First-principles data

Q: What does HISS give for a Ge dangling bond (backed by two Si and one Ge) near the interface of SiO2 on relaxed Si0.25Ge0.75(001) (1.4 Å into the Si0.25Ge0.75 from interface 1) (remark: one site in one model; the same calculation in HSE06 failed its lab check on Si and SiC)?
A: The Fermi level position above the Si0.25Ge0.75 VBM where the stable charge state changes between +1 and 0 is 0.05 eV and the Fermi level position above the Si0.25Ge0.75 VBM where the stable charge state changes between 0 and -1 is 0.78 eV.